First-principles data

Formula & Symmetry & Case & Functional & Remark & ¹¹⁵In isotropic hyperfine constant [MHz] & b(¹¹⁵In) (A∥ = a + 2b) [MHz] \\
\hline
bixbyite In2O3 & - & iridium substituting for indium, charge +3, spin 3/2, on the In site with 6 O at a mean 2.18 Å, about S6 symmetry, nucleus: In with 6 O at 2.12 to 2.26 Å, 6.12 Å from the atom with the most spin, mean of 6 alike & DD-PBE0 on HSE06 geometries & the isotropic part lacks core polarization & -2.01 & 0.11 \\
ZnGaInO4 & P2/m, monoclinic & defect pair of magnesium substituting for zinc and tungsten substituting for indium, Ga and Zn ordered in rows, charge +2, spin 1/2, on the In site with 6 O at a mean 2.19 Å, about C1 symmetry, nucleus: In with 6 O at 2.13 to 2.31 Å, 3.33 Å from the atom with the most spin & PBEsol on HSE06 geometries & sensitive to the k-mesh; the isotropic part lacks core polarization & 157 & 1.17 \\
zinc-blende InP & F-43m & C on P's site next to Cd on In's site, charge -1, spin 1/2, about C3v symmetry, nucleus: In with 4 P at 2.56 to 2.57 Å, 6.24 Å from the atom with the most spin, mean of 3 alike & PBEsol on HSE06 geometries & rough, as it's sensitive to the k-mesh; the isotropic part lacks core polarization & 2.08 & 2.69 \\